Calculated properties

crystal  symmetry  system  method  remark  result
substitutional S on the Se site in freestanding 1T-PtSe2 monolayer  -  -  rev-vdW-DF2  a lower bound, as the guest's own compounds aren't counted; not checked against measurements  formation energy E_f of the neutral defect in the Pt-rich limit, relative to alpha-S -0.48 eV; formation energy E_f of the neutral defect in the Se-rich limit, relative to alpha-S -0.04 eV
(101)-oriented alpha-cristobalite SiO2 with 4.9 Q3 Si-OH surface sites per nm²  -  band of the O-H stretch of OH bonded to Hf (the higher in wavenumber of 2 such; one mode per cell) at the reacting site after the step Hf-O-H* + SiH3(NiPr2) → Hf-O-SiH3* + HNiPr2 (earlier: HfCl4 binds at O-H and loses Cl as HCl, then H2O replaces the grafted group's Cl with OH, releasing HCl (three times)), slab model with a cell area of 1.6 nm²  DFT (PBEsol)  not checked against measurements; the product may have lower forms; rough, from few k-points  total in-plane IR intensity per cell (both components added) 150 km/mol
gaseous Hf(OMe)4  -  name: tetramethoxohafnium  ωB97X-D3(BJ)  -  Hf–O distance (center to ligand) 1.932 Å; smallest O–Hf–O bond angle 109 °; ∠(O–Hf–O)_max 110 °
ethanethiol molecule adsorbed on the clean (110) surface of In0.5Ga0.5As  -  molecularly adsorbed at 0.69 per nm²  rev-vdW-DF2//r2SCAN+rVV10  the same calculation in r2SCAN+rVV10 missed its lab check; the alloy is an ordered stand-in  E_ads (negative for stable adsorption) -0.87 eV
short-circuited thin-film capacitor of (001)-oriented P4mm KNbO3 contacted by the SrO planes of two SrVO3(001) electrodes  -  17 cation planes thick, ending in NbO2, cubic perovskite SrVO3 strained to fit the film, abrupt single-domain model, planes counted from the interface that the polarization points away from  r2SCAN+rVV10  not checked against measurements  Fermi-level density of states of cation layer 1 0.57 per eV per cation; Fermi-level density of states of cation layer 2 0.0046 per eV per cation; Fermi-level density of states of cation layer 3 0.092 per eV per cation; Fermi-level density of states of cation layer 4 0.0014 per eV per cation; Fermi-level density of states of cation layer 5 0.086 per eV per cation; Fermi-level density of states of cation layer 6 0.0017 per eV per cation
4H-SiC  P63mc  interstitial Fe, in its lowest form at each charge  DD-r2SCAN  not checked against measurements  relaxation volume in charge state +2 with the Fermi level at the valence band maximum 5.1 Å3; V_rel (q = +2, E_F = CBM) 6.1 Å3; ∂E^f/∂ε_biax, (001) plane, tensile ε > 0, q = +2, E_F = VBM -245 meV/%; ∂E_form/∂ε for [100] uniaxial loading with free lateral relaxation, tensile strain positive, charge +2, Fermi energy at the VBM -98 meV/%
SrF2(111) surface  -  reaction Sr* + F* + CH3OH(g) → Sr(OCH3)* + HF(g) at a top Sr atom (originally bonded to 7 F), in-plane supercell area: 1.29 nm2  ωB97M-V//r2SCAN+rVV10  not checked against measurements  ΔE_rxn for the ligand-uptake step 0.88 eV
HfCl4 adsorbed on the clean p(2×2) Si0.5Ge0.5(100) surface with buckled dimers  -  molecularly adsorbed at 0.82 per nm²  RPA+rSE@PBEsol//r2SCAN+rVV10  not checked against measurements; one random arrangement of the alloy  E_ads (negative for stable adsorption) -1.64 eV